{"compound": "KCN", "space_group": "R3m", "method": "AFQMC on the volume (against r²SCAN)", "ΔV/V (AFQMC − DFT) [%]": -2.8}
{"compound": "BeWN2", "space_group": "Pnnm", "method": "AFQMC on the volume (against r²SCAN)", "ΔV/V (AFQMC − DFT) [%]": -0.3}